Crystal, Symmetry, System, Theory, Remark, Result
CaMg₅Se₆, #8, -, r²SCAN, -, enthalpy of formation -1.54 eV atom⁻¹
lithium niobite (LiNbO₂), -, "+2% (101̄0) biaxial strain, out-of-plane dimension fixed", HISS, without LO-TO splitting, maximum zone-center phonon frequency (no LO-TO splitting) 737 1/cm